monoclinic ZnCdSb$_{2}$P$_{2}$ in Pm, #6, 1 + 1 superlattice by DFT-PBEsol -> mean bond length at the Zn site for 3-fold coordination 2.584 Å, mean bond length at the Cd site for 3-fold coordination 2.734 Å